According to rev-vdW-DF2, the breakup of surface-bound Ti(CH$_3$CH(CH$_2$)CH$_3$)(CH$_3$)Cl$_2$ into Ti(CH$_3$)Cl$_2$ and CH$_3$CH(CH$_2$)CH$_3$ adsorbates on aluminum-terminated gamma-TiAl(110) (remark: this method puts whole depositions too far uphill) has a reaction energy E$_{rxn}$, non-interacting separate adsorbates of 0.30 eV.